Simulation summary

crystal  symmetry  case  method  remark  ²⁷Al Fermi contact coupling A_iso [MHz]  axial part b of the aluminum-27 hyperfine interaction (A∥ = A_iso + 2b) [MHz]
w-aluminium nitride  -  Ru_Al, charge +2, spin 1/2, about Cs symmetry, nucleus: Al with 4 N at 1.87 to 1.96 Å, 3.2 Å from the atom with the most spin  r2SCAN on HSE06 geometries  the isotropic part lacks core polarization  6.89  2.52
α-Al2O3  R-3c  Ir on Al's site, charge -3, spin 1/2, about C1 symmetry, nucleus: Al with 6 O at 1.89 to 2.08 Å, 2.56 Å from the atom with the most spin  PBEsol on HSE06 geometries  this charge is never the stable one; the isotropic part lacks core polarization  29.3  3.88